Computed values

compound & case & theory & remark & result \\
\hline
silicon (100) surface in the 2×1 reconstruction with one fluorine atom at each end of every dimer & etch step (*Si)2(*SiF)SiF → the surface without it + SiF2(g) (SiF2 leaving, with its neighbour's F; biaxially strained by -2%), 1.14 nm² supercell & r2SCAN+rVV10 & for the first to leave a perfect terrace & Δμ per cell along the outward normal (final minus initial surface, any gaseous product removed) 0.21 e Å \\
hydroxylated m-ZrO$_2$(-111) slab carrying 2.3 terminal OH, 2.3 bridging OH and 2.3 H$_2$O per square nanometre & reaction O-H* + Si2Cl6 → O-Si(SiCl3)Cl2* + HCl (first ligand exchange; SiCl3 = trichlorosilyl), 1.33 nm² surface cell & r2SCAN+rVV10 & other bonds change too; the saddle covers only a later part of the step & change in the slab's outward dipole per supercell on going from the initial surface to the saddle point -0.11 e Å; Hirshfeld atomic charge q of the O reaction center at the transition state -0.34 e; Hirshfeld atomic charge q of the H reaction center at the transition state 0.08 e; Hirshfeld atomic charge q of the Si reaction center at the transition state 0.32 e; Hirshfeld atomic charge q of the Cl reaction center at the transition state -0.04 e \\
hydroxylated monoclinic HfO2(-111), with 2.3 terminal OH and 2.3 bridging OH per nm² & reaction O-H* + GaCl3 → O-GaCl2* + HCl (first ligand exchange), 1.31 nm² cell & r2SCAN+rVV10 & - & Δμ$_z$ per cell (z outward, surface after the step minus surface before, any gaseous product removed) -0.30 e Å \\
germanium (100) surface in the 2×1 reconstruction with one hydrogen atom at each end of every dimer & etch step (*Ge)2(*GeH)GeBr + HF(g) → (*Ge)2GeBrF + *GeH2 (HF breaking the Ge-Ge dimer bond), 1.28 nm² supercell & r2SCAN+rVV10 & - & μ$_⊥$(TS) − μ$_⊥$(initial surface) per cell, positive toward the vacuum -0.02 e Å; Hirshfeld atomic charge q(F) of the reacting atom at the TS -0.15 e; Hirshfeld atomic charge q(H) of the reacting atom at the TS 0.07 e; dipole change Δμ per cell along the outward surface normal (adsorbed-product state minus starting surface) -0.02 e Å \\
a-Ta$_2$O$_5$ (4.7 OH/nm²) & etch step *Ta + *OH + HBr(g) → *Ta-Br + H2O(g) (HBr turning OH into H2O), Ta site with six starting O neighbours at 1.86, 1.90, 1.93, 1.97, 2.16, 2.17 Å, cell area 1.27 nm² & r2SCAN+rVV10 & one patch of a glass that a learned potential made; the saddle covers only a later part of the step; the surface is metastable, as it has a lower form & μ$_⊥$(TS) − μ$_⊥$(initial surface) per cell, positive toward the vacuum -0.58 e Å \\
H-covered Si(001)-2×1 & reaction CH3(g) + H* → CH4(g) (abstraction by a radical) at a surface Ge atom next to Ge, 2.36 nm² cell & r2SCAN+rVV10 & - & change in the slab's outward dipole per supercell on going from the initial surface to the saddle point 0.07 e Å; Hirshfeld atomic charge q of the Ge reaction center at the transition state 0.05 e; Hirshfeld atomic charge q of the H reaction center at the transition state -0.05 e; Hirshfeld atomic charge q of the C reaction center at the transition state -0.10 e; Δμ$_z$ per cell (z outward, surface after the step minus surface before, any gaseous product removed) -0.01 e Å \\